Simulation summary

Calculations on monoclinic BaSrGeS4 (P2_1/m) with HSE06 yield a computed band gap of 3.6 eV.